DFT results

## NbSi$_{2}$ (P6$_{2}$22, no. 180), free-standing (0001) slab, 1.76 nm thick,, 8-layer slab
r²SCAN results
remark: not checked against measurements
excess energy with respect to bulk at 0 K: 0.247 eV atom⁻¹
excess energy per unit nominal surface area at 0 K: 2.38 J/m^2

## RuSi (Pm$\bar{3}$m, no. 221), free-standing [110] nanowire (d = 0.96 nm), 24 atoms per unit cell, composition Ru$_{12}$Si$_{12}$
RPBE on rescaled r2SCAN geometries results
remark: not checked against measurements
excess energy with respect to bulk at 0 K: 0.631 eV atom⁻¹
excess energy per unit nominal surface area at 0 K: 1.91 J/m^2

## Al$_{3}$Ni$_{2}$ (P$\bar{3}$m1, no. 164), free-standing (10$\bar{1}$0) slab, 0.76 nm thick,, atomic layers: 7, termination: Al on both faces
RPBE on rescaled r2SCAN geometries results
remark: not checked against measurements
energy per atom relative to the bulk crystal at 0 K (excess atoms referenced to Al metal): 0.310 eV atom⁻¹
0 K surface excess energy per nominal area with a metallic Al reservoir for off-stoichiometric atoms: 1.36 J/m^2

## Al$_{2}$Pt (Fm$\bar{3}$m, no. 225), free-standing (100) slab, 3.15 nm thick,, atomic layers: 21, termination: Al on both faces
RPBE on rescaled r2SCAN geometries results
remark: not checked against measurements
energy per atom relative to the bulk crystal at 0 K (excess atoms referenced to Al metal): 0.085 eV atom⁻¹
0 K surface excess energy per nominal area with a metallic Al reservoir for off-stoichiometric atoms: 1.22 J/m^2

## OsSi (Pm$\bar{3}$m, no. 221), free-standing (110) slab, 0.83 nm thick,, 4-layer slab
r²SCAN results
remark: not checked against measurements
excess energy with respect to bulk at 0 K: 0.357 eV atom⁻¹
excess energy per unit nominal surface area at 0 K: 1.87 J/m^2

## Re (P6$_{3}$/mmc, no. 194), free-standing [10$\bar{1}$0] nanowire (d = 0.48 nm), 6 atoms in one repeat length
r²SCAN results
remark: not checked against measurements; magnetic here, unlike the bulk, perhaps spuriously
excess energy with respect to bulk at 0 K: 2.660 eV atom⁻¹
excess energy per unit nominal surface area at 0 K: 3.51 J/m^2

## Pt$_{2}$Si (I4/mmm, no. 139), free-standing [110] nanowire (d = 0.92 nm), 24 atoms per unit cell, composition Pt$_{16}$Si$_{8}$
PBEsol on rescaled r2SCAN geometries results
remark: not checked against measurements
excess energy with respect to bulk at 0 K: 0.789 eV atom⁻¹
excess energy per unit nominal surface area at 0 K: 1.89 J/m^2

## VSi$_{2}$ (P6$_{2}$22, no. 180), free-standing [2$\bar{1}$$\bar{1}$0] nanowire (d = 1.17 nm), 39 atoms per unit cell, composition V$_{13}$Si$_{26}$
r²SCAN results
remark: not checked against measurements; partly reconstructed from the ideal cut; magnetic here, unlike the bulk, perhaps spuriously
excess energy with respect to bulk at 0 K: 0.598 eV atom⁻¹
excess energy per unit nominal surface area at 0 K: 2.24 J/m^2

## Ta$_{2}$N (P$\bar{3}$m1, no. 164), free-standing [10$\bar{1}$0] nanowire (d = 0.82 nm), 21 atoms per unit cell, composition Ta$_{14}$N$_{7}$
RPBE on rescaled r2SCAN geometries results
remark: not checked against measurements
excess energy with respect to bulk at 0 K: 1.100 eV atom⁻¹
excess energy per unit nominal surface area at 0 K: 2.65 J/m^2

## Al3Sc (Pm-3m), free-standing 2.15 nm diameter [111] nanowire, 151 atoms per repeat, as Al113Sc38
r²SCAN results
remark: not checked against measurements
energy per atom relative to the bulk crystal at 0 K (excess atoms referenced to Sc metal): 0.323 eV atom⁻¹
0 K surface excess energy per nominal area with a metallic Sc reservoir for off-stoichiometric atoms: 1.63 J/m^2

## W2N (I41/amd), free-standing 0.93 nm diameter [100] nanowire, 24 atoms per repeat, as W16N8
r²SCAN results
remark: not checked against measurements
excess energy with respect to bulk at 0 K: 0.853 eV atom⁻¹
excess energy per unit nominal surface area at 0 K: 2.62 J/m^2

## Cu2Al3 (P-3m1), free-standing 0.43 nm thick (10-10) film, 4 atomic layers, both faces Al-terminated
r²SCAN results
remark: not checked against measurements
energy per atom relative to the bulk crystal at 0 K (excess atoms referenced to Al metal): 0.578 eV atom⁻¹
0 K surface excess energy per nominal area with a metallic Al reservoir for off-stoichiometric atoms: 1.36 J/m^2

## HfN (Fm-3m), free-standing 2.99 nm thick (111) film, 23 atomic layers, both faces Hf-terminated
RPBE on rescaled r2SCAN geometries results
remark: not checked against measurements
energy per atom relative to the bulk crystal at 0 K (excess atoms referenced to Hf metal): 0.087 eV atom⁻¹
0 K surface excess energy per nominal area with a metallic Hf reservoir for off-stoichiometric atoms: 1.78 J/m^2

## TiSi$_{2}$ (Cmcm, no. 63), free-standing (010) slab, 4.96 nm thick,, 36-atomic-layer slab, Si-terminated on both sides, unrelaxed spacing of 1.99 Å to the subsurface Ti layer
RPBE on rescaled r2SCAN geometries results
remark: not checked against measurements
energy ΔE above the bulk crystal at T = 0 K with diamond-phase Si as the reservoir for atoms in excess of stoichiometry: 0.057 eV atom⁻¹
surface energy per nominal area at 0 K (excess atoms referenced to diamond-cubic Si): 1.56 J/m^2

## TaSi$_{2}$ (P6$_{2}$22, no. 180), free-standing (0001) slab, 1.75 nm thick,, 8-layer slab
PBEsol on rescaled r2SCAN geometries results
remark: not checked against measurements
excess energy with respect to bulk at 0 K: 0.267 eV atom⁻¹
excess energy per unit nominal surface area at 0 K: 2.61 J/m^2